Calculated properties

Formula & Symmetry & Case & experiment & Theory & Remark & Result \\
\hline
VSnS3Se & #156 & - & - & PBE+D3(BJ) & doubtful: the average over energy may be far from the value at the Fermi level itself, and can even change the other way & mean density of states in a window of roughly ±0.2 eV centred on E_F 0.260 states/eV per atom \\
Ti5CN4 & #166 & - & - & PBE & - & mean density of states in a window of roughly ±0.2 eV centred on E_F 0.400 states/eV per atom \\
CoFe & #65 & uniaxial strain ε = +4.5% along [100] & unstrained CoFe (Pm-3m): ordered moment = 2.8 μB (for Fe, ordered alloy, approximate, neutron diffraction and magnetization) & PBEsol & - & mean density of states in a window of roughly ±0.2 eV centred on E_F 0.944 states/eV per atom; average band velocity magnitude at E_F 3.546 10⁵ m/s; spin polarization near the Fermi level -62.49 %; maximum local spin moment 2.580 μB; E(ε) − E(0) 8.588 meV/atom; longitudinal stress in uniaxial tension (+) or compression (−) 5.682 GPa \\
ReSTe & #186 & - & - & r2SCAN & - & mean density of states in a window of roughly ±0.2 eV centred on E_F 0.747 states/eV per atom \\
ScP2S4I & #123 & pressure: 6 GPa & - & PBEsol & - & mean density of states in a window of roughly ±0.2 eV centred on E_F 0.267 states/eV per atom \\
Mg3Ni3As4 & #215 & - & - & PBE & doubtful & mean density of states in a window of roughly ±0.2 eV centred on E_F 0.523 states/eV per atom \\
TiPt3Si4 & #6 & - & - & rSCAN & - & mean density of states in a window of roughly ±0.2 eV centred on E_F 0.506 states/eV per atom \\
Nb3W2Mo2 & #42 & - & - & optB88-vdW & - & mean density of states in a window of roughly ±0.2 eV centred on E_F 0.676 states/eV per atom \\
NaCl-type HfC & - & +3% isotropic strain within the (110) plane & - & r2SCAN & - & mean density of states in a window of roughly ±0.2 eV centred on E_F 0.121 states/eV per atom; E(ε) − E(0) 36.88 meV/atom; half-trace of the in-plane stress tensor (compression negative) 15.44 GPa \\
La2NP & R-3m & -1.5% biaxial strain in the (0001) plane & - & vdW-DF2 & doubtful & mean density of states in a window of roughly ±0.2 eV centred on E_F 0.075 states/eV per atom \\
LiLaVAs2 & #47 & - & - & rSCAN & - & mean density of states in a window of roughly ±0.2 eV centred on E_F 0.468 states/eV per atom; spin polarization near the Fermi level 21.26 %; maximum local spin moment 2.214 μB \\
ordered Hf0.5Zr0.25Ti0.25Si & #6 & +1.6% isotropic strain within the (010) plane & - & PBE & - & mean density of states in a window of roughly ±0.2 eV centred on E_F 0.291 states/eV per atom; E(ε) − E(0) 7.004 meV/atom; half-trace of the in-plane stress tensor (compression negative) 4.019 GPa \\
perovskite-type Sc3InB & - & pressure: 6 GPa & - & PBEsol & - & mean density of states in a window of roughly ±0.2 eV centred on E_F 1.105 states/eV per atom \\
CsHgBr3 & #221 & - & - & r2SCAN & doubtful & mean density of states in a window of roughly ±0.2 eV centred on E_F 0.105 states/eV per atom \\
Ni2Cu3Ag3 & #187 & - & - & PBE & - & mean density of states in a window of roughly ±0.2 eV centred on E_F 0.506 states/eV per atom \\
AlB2-type HfB2 & P6/mmm & - & - & PBE & - & mean density of states in a window of roughly ±0.2 eV centred on E_F 0.101 states/eV per atom; ħω_p (directional average) 4.750 eV; ω_p (basal plane) 4.836 eV; unscreened plasma frequency along c 4.575 eV; direction-averaged ρλ 21.51 10⁻¹⁶ Ω m²; basal-plane ρλ 20.80 10⁻¹⁶ Ω m² \\